Computed values

With HSE, we obtain for vacant O site in a stack of non-crystalline HfO2 between W(110) contacts (interface 1, a-HfO2 side, 9.6 Å from the electrode's surface plane, site bonded to 2 Hf, 8.8×10¹³ /cm²) (remark: one site in one model; only metastable here; not checked against measurements) a formation energy at the metal gate Fermi level, chemical potential from O2 molecules of 6.38 eV, an O scavenging energy, site to electrode interstitial (negative if favorable) of 6.90 eV and an energy cost of taking O from this site to the nearer interface (negative = energy gain) of 2.02 eV. Calculations on the reaction Si(nBu)(OH)3 → C4H11O3Si* + H* (by O-H scission; Si(nBu)(OH)3 = butyltrihydroxysilane) on bare Ru(0001) surface (simulation cell cross-section 1.01 nm²) with r2SCAN+rVV10 yield a QTAIM charge of the reacting O atom at the transition state of -1.40 e and a QTAIM charge of the reacting H atom at the transition state of 0.18 e.